r2SCAN on HSE06 geometries gives a nearest-neighbor Si_Hf–Mg_Hf pair in m-HfO₂ (charge -1, spin 1/2, about C1 symmetry, nucleus: O with 1 Si at 1.72 Å and 1 Hf at 2.20 Å, with the most spin) (remark: this charge is never the stable one) a ¹⁷O quadrupolar coupling constant C_Q of 7.81 MHz and a local spin population from Voronoi analysis of 0.511 electrons.